ScVCu4Ga2 (P4/mmm, #123) / PBEsol (remark: not the ground state) / net moment: 0.28 μB per atom